Calculated properties

amorphous Ga-Zn oxide (Ga:Zn = 2:1), O atom (bonded to 2 Ga and 2 Zn; 3.68 Å from the defect) at an O vacancy holding two H (charge 0; as two H on metals; the missing O was bonded to 2 Ga and 2 Zn; nearest metals Ga at 2.2 Å, Ga at 2.4 Å, Zn at 2.5 Å, Zn at 2.6 Å and Ga at 3.6 Å) by DFT (r2SCAN) (remark: such values missed their lab check; a learned potential made the glass) -> ¹⁷O NMR quadrupolar coupling parameter C_Q -2.27 MHz, quadrupole asymmetry parameter η 0.53